Computed values

SevenNet-0 (machine-learned potential) gives double perovskite Ba2UZnO6 (under biaxial strain of +3% in the (001) plane) a total energy per atom referenced to zero strain of 9.570 meV atom⁻¹ and an average in-plane stress (tensile positive) of 3.191 GPa.